Calculated properties

| compound | space group | system | theory | remark | result |
|---|---|---|---|---|---|
| intermetallic K₂Hg₇ | P3̄m1, trigonal | DFT-r2SCAN optimised crystal structure | HSE06 + Boltzmann transport with a constant relaxation time | the same calculation in r2SCAN missed its lab check on Hall coefficients for a constant mean free path | ordinary Hall effect (OHE) coefficient in a weak a-axis magnetic field at 295 K (negative for electrons) -0.796 ×10⁻¹⁰ m³/C; ordinary weak-field Hall coefficient at 295 K with the field along the c axis (negative for electron-like carriers) 3.54 ×10⁻¹⁰ m³/C; orientationally averaged weak-field ordinary Hall coefficient at 295 K 0.649 ×10⁻¹⁰ m³/C |
| titanium nickel germanide TiNiGe | Pnma, orthorhombic | structure optimized with r2SCAN, axes chosen so that c > a > b | PBEsol + Boltzmann transport with a constant relaxation time | the same calculation in r2SCAN missed its lab check on Hall coefficients for a constant mean free path; so anisotropic that a polycrystal's value can lie far from the mean | ordinary Hall effect (OHE) coefficient in a weak a-axis magnetic field at 295 K (negative for electrons) -137 ×10⁻¹⁰ m³/C; ordinary RH at 295 K (H ∥ b, low-field limit, negative if electron-like) 43.8 ×10⁻¹⁰ m³/C; ordinary weak-field Hall coefficient at 295 K with the field along the c axis (negative for electron-like carriers) 40.6 ×10⁻¹⁰ m³/C; orientationally averaged weak-field ordinary Hall coefficient at 295 K -17.6 ×10⁻¹⁰ m³/C |
| C14 HfAl2 | P63/mmc | r2SCAN structure | HSE06 + Boltzmann transport with a constant mean free path | the same calculation in r2SCAN missed its lab check; a component's sign depends on the scattering that is assumed | ordinary Hall effect (OHE) coefficient in a weak a-axis magnetic field at 295 K (negative for electrons) 16.6 ×10⁻¹⁰ m³/C; ordinary weak-field Hall coefficient at 295 K with the field along the c axis (negative for electron-like carriers) 0.139 ×10⁻¹⁰ m³/C; orientationally averaged weak-field ordinary Hall coefficient at 295 K 11.1 ×10⁻¹⁰ m³/C |
| L10 CdPt | - | DFT-r2SCAN optimised crystal structure | LAK + Boltzmann transport with a constant mean free path | the same calculation in r2SCAN missed its lab check; the mean Hall coefficient's sign depends on the scattering that is assumed | ordinary Hall effect (OHE) coefficient in a weak a-axis magnetic field at 295 K (negative for electrons) -0.612 ×10⁻¹⁰ m³/C; ordinary weak-field Hall coefficient at 295 K with the field along the c axis (negative for electron-like carriers) 3.93 ×10⁻¹⁰ m³/C; orientationally averaged weak-field ordinary Hall coefficient at 295 K 0.900 ×10⁻¹⁰ m³/C |
| intermetallic ScPtGa | Pnma, orthorhombic | structure optimized with r2SCAN, axes chosen so that c > a > b | LAK + Boltzmann transport with a constant relaxation time | the same calculation in r2SCAN missed its lab check on Hall coefficients for a constant mean free path; a component's sign depends on the scattering that is assumed; so anisotropic that a polycrystal's value can lie far from the mean | ordinary Hall effect (OHE) coefficient in a weak a-axis magnetic field at 295 K (negative for electrons) 5.75 ×10⁻¹⁰ m³/C; ordinary RH at 295 K (H ∥ b, low-field limit, negative if electron-like) 1.93 ×10⁻¹⁰ m³/C; ordinary weak-field Hall coefficient at 295 K with the field along the c axis (negative for electron-like carriers) 1.26 ×10⁻¹⁰ m³/C; orientationally averaged weak-field ordinary Hall coefficient at 295 K 2.98 ×10⁻¹⁰ m³/C |
| fluorite-type H₂Nb | - | - | PBEsol + Boltzmann transport with electron-phonon scattering | the same calculation in r2SCAN missed its lab check on Hall coefficients for a constant mean free path | low-field ordinary Hall constant at 295 K (positive if hole-like) -1.71 ×10⁻¹⁰ m³/C; phonon-limited Hall mobility μH at 295 K 16 cm² V⁻¹ s⁻¹ |
| intermetallic YRhGa | Pnma, orthorhombic | structure optimized with r2SCAN, axes chosen so that c > a > b | HSE06 + Boltzmann transport with a constant relaxation time | the same calculation in r2SCAN missed its lab check on Hall coefficients for a constant mean free path; so anisotropic that a polycrystal's value can lie far from the mean | ordinary Hall effect (OHE) coefficient in a weak a-axis magnetic field at 295 K (negative for electrons) 4.76 ×10⁻¹⁰ m³/C; ordinary RH at 295 K (H ∥ b, low-field limit, negative if electron-like) -9.83 ×10⁻¹⁰ m³/C; ordinary weak-field Hall coefficient at 295 K with the field along the c axis (negative for electron-like carriers) 3.33 ×10⁻¹⁰ m³/C; orientationally averaged weak-field ordinary Hall coefficient at 295 K -0.577 ×10⁻¹⁰ m³/C |
| intermetallic SrNi₄Sn₂ | I4/mcm, tetragonal | DFT-r2SCAN optimised crystal structure | LAK + Boltzmann transport with a constant relaxation time | the same calculation in r2SCAN missed its lab check on Hall coefficients for a constant mean free path | ordinary Hall effect (OHE) coefficient in a weak a-axis magnetic field at 295 K (negative for electrons) -0.818 ×10⁻¹⁰ m³/C; ordinary weak-field Hall coefficient at 295 K with the field along the c axis (negative for electron-like carriers) -2.66 ×10⁻¹⁰ m³/C; orientationally averaged weak-field ordinary Hall coefficient at 295 K -1.43 ×10⁻¹⁰ m³/C |
| platinum tin phosphide Pt₅SnP | P4/mmm, tetragonal | DFT-r2SCAN optimised crystal structure | r²SCAN + Boltzmann transport with a constant relaxation time | this method missed its lab check on Hall coefficients for a constant mean free path; the lattice has imaginary phonons at 295 K in one or more functionals; a component's sign depends on the scattering that is assumed | ordinary Hall effect (OHE) coefficient in a weak a-axis magnetic field at 295 K (negative for electrons) 1.33 ×10⁻¹⁰ m³/C; ordinary weak-field Hall coefficient at 295 K with the field along the c axis (negative for electron-like carriers) -3.13 ×10⁻¹⁰ m³/C; orientationally averaged weak-field ordinary Hall coefficient at 295 K -0.153 ×10⁻¹⁰ m³/C |
| hcp Sr | P6₃/mmc, hexagonal | DFT-r2SCAN optimised crystal structure | LAK + Boltzmann transport with a constant relaxation time | the same calculation in r2SCAN missed its lab check on Hall coefficients for a constant mean free path | ordinary Hall effect (OHE) coefficient in a weak a-axis magnetic field at 295 K (negative for electrons) 0.081 ×10⁻¹⁰ m³/C; ordinary weak-field Hall coefficient at 295 K with the field along the c axis (negative for electron-like carriers) 13.2 ×10⁻¹⁰ m³/C; orientationally averaged weak-field ordinary Hall coefficient at 295 K 4.45 ×10⁻¹⁰ m³/C |
| Chevrel phase InMo₆Se₈ | R3̄, rhombohedral | DFT-r2SCAN optimised crystal structure | r²SCAN+SOC + Boltzmann transport with a constant mean free path | the same calculation in r2SCAN missed its lab check; a component's sign depends on the scattering that is assumed | ordinary Hall effect (OHE) coefficient in a weak a-axis magnetic field at 295 K (negative for electrons) 1.82 ×10⁻¹⁰ m³/C; ordinary weak-field Hall coefficient at 295 K with the field along the c axis (negative for electron-like carriers) -6.34 ×10⁻¹⁰ m³/C; orientationally averaged weak-field ordinary Hall coefficient at 295 K -0.901 ×10⁻¹⁰ m³/C |
| AsCu₃Se₄ | I4̄2m, tetragonal | DFT-r2SCAN optimised crystal structure | HSE06 + Boltzmann transport with a constant mean free path | the same calculation in r2SCAN missed its lab check; its Fermi surface is small, so slight doping could change this greatly; a component's sign depends on the scattering that is assumed | ordinary Hall effect (OHE) coefficient in a weak a-axis magnetic field at 295 K (negative for electrons) 29.6 ×10⁻¹⁰ m³/C; ordinary weak-field Hall coefficient at 295 K with the field along the c axis (negative for electron-like carriers) -15.2 ×10⁻¹⁰ m³/C; orientationally averaged weak-field ordinary Hall coefficient at 295 K 14.7 ×10⁻¹⁰ m³/C |
| Ca2Pt2Ge | C2/c | r2SCAN structure, axes b < c < a | HSE06 + Boltzmann transport with a constant mean free path | the same calculation in r2SCAN missed its lab check; the mean Hall coefficient's sign depends on the scattering that is assumed; so anisotropic that a polycrystal's value can lie far from the mean | orientationally averaged weak-field ordinary Hall coefficient at 295 K -0.380 ×10⁻¹⁰ m³/C |
| SrNiSi3 | I4mm | r2SCAN structure | HSE06 + Boltzmann transport with a constant relaxation time | the same calculation in r2SCAN missed its lab check on Hall coefficients for a constant mean free path | ordinary Hall effect (OHE) coefficient in a weak a-axis magnetic field at 295 K (negative for electrons) 2.02 ×10⁻¹⁰ m³/C; ordinary weak-field Hall coefficient at 295 K with the field along the c axis (negative for electron-like carriers) 2.23 ×10⁻¹⁰ m³/C; orientationally averaged weak-field ordinary Hall coefficient at 295 K 2.09 ×10⁻¹⁰ m³/C |
| intermetallic SrPtSn | Pnma, orthorhombic | structure optimized with r2SCAN, axes chosen so that c > a > b | LAK + Boltzmann transport with a constant relaxation time | the same calculation in r2SCAN missed its lab check on Hall coefficients for a constant mean free path; the mean Hall coefficient's sign depends on the scattering that is assumed | ordinary Hall effect (OHE) coefficient in a weak a-axis magnetic field at 295 K (negative for electrons) 6.02 ×10⁻¹⁰ m³/C; ordinary RH at 295 K (H ∥ b, low-field limit, negative if electron-like) -1.89 ×10⁻¹⁰ m³/C; ordinary weak-field Hall coefficient at 295 K with the field along the c axis (negative for electron-like carriers) 3.71 ×10⁻¹⁰ m³/C; orientationally averaged weak-field ordinary Hall coefficient at 295 K 2.62 ×10⁻¹⁰ m³/C |
| zirconium copper silicide Zr₂CuSi₄ | Cmcm, orthorhombic | DFT-r2SCAN optimised structure, c0 < a0 < b0 | HSE06 + Boltzmann transport with a constant relaxation time | the same calculation in r2SCAN missed its lab check on Hall coefficients for a constant mean free path; a component's sign depends on the scattering that is assumed; so anisotropic that a polycrystal's value can lie far from the mean | ordinary Hall effect (OHE) coefficient in a weak a-axis magnetic field at 295 K (negative for electrons) 8.21 ×10⁻¹⁰ m³/C; ordinary RH at 295 K (H ∥ b, low-field limit, negative if electron-like) -0.338 ×10⁻¹⁰ m³/C; ordinary weak-field Hall coefficient at 295 K with the field along the c axis (negative for electron-like carriers) 11.0 ×10⁻¹⁰ m³/C; orientationally averaged weak-field ordinary Hall coefficient at 295 K 6.30 ×10⁻¹⁰ m³/C |